Calculated properties

Li4Sr3Ge2N6 (space group C2/m) was studied in SCAN0, where its calculated widest DOS gap near the Fermi level E$_{F}$ equals 4.442 eV and its calculated E$_{gap}$ (HOMO-LUMO) equals 4.442 eV.
Within r2SCAN+rVV10, the Be$_{2}$BaN$_{2}$ (101) surface (space group I4/mcm) (film 7.0 angstroms in thickness) (remark: doubtful: it includes the strain energy of another functional's geometry) is found to have a specific surface energy of 1.2 J/m^2.
the Mo$_{4}$WNb (100) surface (space group Cmm2) (film 4.7 angstroms in thickness) was studied in HSE06 (remark: doubtful: it includes the strain energy of another functional's geometry), where its specific surface energy equals 3.6 J/m^2.
the RhKSe$_{2}$ (10$\bar{1}$0) surface (space group P$\bar{3}$m1) (film 6.6 angstroms in thickness) was studied in optB88-vdW, where its ionisation energy equals 4.4 eV.